Computed values

According to hybrid DFT (HSE06), PtCuIrNb [Pmmm, #47] has a calculated band gap of 0.0 eV.
According to hybrid DFT (HSE06), Sn3Ag2Ca [P6/mmm, #191] (on the lattice of BaAg2Sn3) has a calculated band gap of 0.0 eV.